Crystal & Symmetry & System & Functional & Remark & Result \\
\hline
Ti2NbVSi3Pd & Pmmm, No. 47 & 2/2 superlattice & PBEsol & - & formation energy -0.54 eV/atom \\
TaSb2 & C2/m & - & WC & - & density of states within about 0.4 eV of the Fermi level 0.198 states/eV per atom \\
ZrHfC2 & C2/m, No. 12 & - & PBEsol+SOC & - & calculated band gap 0.00 eV \\
TiHfLaKO6 & Pmm2, No. 25 & 2/2 superlattice & PBEsol & - & formation energy -3.29 eV/atom \\
Y3AlC & Pm-3m & - & optB88-vdW & - & formation energy -0.53 eV/atom \\
TaNbN2 & Pmma & - & PBEsol & - & density of states within about 0.4 eV of the Fermi level 0.190 states/eV per atom \\
LiAgF & P2/m & 1 + 1 superlattice & PBEsol & - & formation energy -1.52 eV/atom \\
BiSnNi2 & P-6m2, No. 187 & 1/1 superlattice & PBEsol & - & formation energy -0.17 eV/atom \\
MnAlSi & P4/nmm & - & rSCAN & doubtful: it includes the strain energy of another functional's geometry & formation energy -0.30 eV/atom \\
PtNiCo2Ge2Si2 & Pmm2, No. 25 & 1/1 superlattice & optB88-vdW & - & largest spin moment on one atom 0.412 μB \\
FeCoPtNi & Pmmm & - & PW91 & - & calculated band gap 0.00 eV \\
NbC & P-6m2, No. 187 & - & PBEsol & - & density of states within about 0.4 eV of the Fermi level 0.758 states/eV per atom \\